Calculated properties

Pd2YZn3 (#191) by PET-OMAD-S (machine-learned potential) => heat of formation -0.7 eV/atom
Sr2Cr2O5 (Pmmm) by LDA (remark: doubtful: it includes the strain energy of another functional's geometry) => heat of formation -2.7 eV/atom
CsH4RbSr (#63) by PBEsol => heat of formation -0.3 eV/atom
AlAu2F5 (#71) by PET-MAD-S 1.6 (machine-learned potential) => heat of formation -2.1 eV/atom
BiHf2SbTi2 (#107) by PBEsol => heat of formation -0.4 eV/atom
Ge2Os2Y (#139) by PBEsol => heat of formation -0.4 eV/atom
Fe4ReTi (#216) by r2SCAN => heat of formation 0.0 eV/atom
AgCuHgGeTe4 (Ama2) by N12 (remark: doubtful: it includes the strain energy of another functional's geometry) => heat of formation 0.0 eV/atom
AgIr2Zn5 (#139) by PBEsol => heat of formation -0.1 eV/atom
AgCu8 (#139) by r2SCAN => heat of formation 0.0 eV/atom
Li2Na2O2S2Zr (#12) by SCAN (remark: doubtful: it includes the strain energy of another functional's geometry) => heat of formation -2.0 eV/atom
Cl6Cu2Mg (#12) by r2SCAN (remark: doubtful: it includes the strain energy of another functional's geometry) => heat of formation -1.2 eV/atom